DFT results

According to DFT-PBEsol, Ni7Ge3Si [P-6m2] has a lattice constant a of 3.900 Å, a lattice constant c of 9.817 Å, a density of 8.433 g/cm³ and a mean distance to the nearest neighbour of 2.332 Å.